First-principles data

Al3F12Fr2K (space group R-3m) by r2SCAN => VB1–VB2 splitting 0.00 eV
Tm3InN (space group Pm-3m) by r2SCAN => position of the reflectivity dip 440 nm, reflectivity at the dip 46 %
CrF5 (space group P21) by r2SCAN+U+rVV10 => average Bader volume per Cr atom 5.9 Å^3, average Bader volume per F atom 13.8 Å^3
Cl6CoCsSc (space group C2) by r2SCAN+U+rVV10 => electron occupation of the 5p subshell per cesium atom 6.0, mean energy of the filled cesium 5p states measured from the valence band edge -6.23 eV, electron occupation of the 3d subshell per cobalt atom 7.2, mean energy of the filled cobalt 3d states measured from the valence band edge -2.67 eV, electron occupation of the 3d subshell per scandium atom 1.5, electron occupation of the 3p subshell per chlorine atom 5.6
Cl7IPu3 (space group P3m1) by r2SCAN+rVV10 => distance between the nearest plutonium and chlorine atoms 2.74 Å, distance between the nearest plutonium and iodine atoms 3.17 Å
Cs3Sr2Br5Cl2 (space group I4/mmm) by r2SCAN+rVV10 => distance between the nearest strontium and chlorine atoms 2.79 Å, distance between the nearest strontium and bromine atoms 2.95 Å, distance between the nearest cesium and chlorine atoms 3.34 Å, distance between the nearest cesium and bromine atoms 3.83 Å
Ge3Nb4Ti (space group I4/mcm) by r2SCAN => formation energy -0.6 eV/atom
CuBr3 (space group P-1) by r2SCAN+rVV10 => distance between the nearest copper and bromine atoms 2.30 Å
HfRb3S3 (space group C2/m) by r2SCAN+rVV10 => conduction-band effective mass 1.10 m_e
Ge3N2Th4 (space group C2/m) by r2SCAN => optical absorption per unit volume of a small spherical particle in water between 400 and 700 nm 12 μm²/μm³, optical absorption per unit volume of a small spherical particle in water between 700 and 1350 nm 4.5 μm²/μm³
Ba2ClH3 (space group P-3m1) by r2SCAN => electron effective mass mn* (density of states) 1.4 m_e, electron effective density of states (Nc) at room temperature 4.1e+19 cm⁻³, energy separation to the next conduction band 1.07 eV, hole effective mass mh* 0.49 m_e, valence band DOS mass 1.1 m_e, Nv at room temperature 2.7e+19 cm⁻³
In3Pd2Sc3 (space group P-62m) by r2SCAN => imaginary part of the interband dielectric function at 0.5 eV 54, imaginary part of the interband dielectric function at 0.75 eV 40, imaginary part of the interband dielectric function at 1 eV 44, imaginary part of the interband dielectric function at 1.25 eV 33, imaginary part of the interband dielectric function at 1.5 eV 28, imaginary part of the interband dielectric function at 2 eV 17